Simulation summary

Formula & Space group & Method & Remark & Result \\
\hline
YCuW₂O₈ & P1̄, No. 2 & r2SCAN + spin-orbit coupling & The undoped crystal's own electrons and holes change the coefficient by 10 μV/K or more up to 10¹⁸ per cm³ at 900 K, and the second set's often at heavier doping and lower temperature too. Those values hang on the gap, and on giving electrons and holes the same relaxation time. r2SCAN usually makes a gap too narrow. HSE06 gives these bands a gap of 2.35 eV & intrinsic S at T = 600 K (DOS scattering model) -786 uV/K; intrinsic S at T = 900 K (DOS scattering model) -570 uV/K \\
CuGaOS & P2₁/c, No. 14 & HSE06 + spin-orbit coupling & - & intrinsic S at T = 900 K (DOS scattering model) -714 uV/K \\
Mg₂ZnN₂ & C2/m, No. 12 & r2SCAN + spin-orbit coupling & The undoped crystal's own electrons and holes change the coefficient by 10 μV/K or more up to 10¹⁹ per cm³ at 900 K, and the second set's often at heavier doping and lower temperature too. Those values hang on the gap, and on giving electrons and holes the same relaxation time. r2SCAN usually makes a gap too narrow. HSE06 gives these bands a gap of 1.71 eV & intrinsic S at T = 600 K (DOS scattering model) -801 uV/K; intrinsic S at T = 900 K (DOS scattering model) -511 uV/K \\
ottemannite tin sesquisulfide & - & r2SCAN + spin-orbit coupling & The undoped crystal's own electrons and holes change the coefficient by 10 μV/K or more up to 10¹⁹ per cm³ at 900 K, and the second set's often at heavier doping and lower temperature too. Those values hang on the gap, and on giving electrons and holes the same relaxation time. r2SCAN usually makes a gap too narrow. HSE06 gives these bands a gap of 1.24 eV & intrinsic S at T = 600 K (DOS scattering model) 106 uV/K; intrinsic S at T = 900 K (DOS scattering model) 77 uV/K \\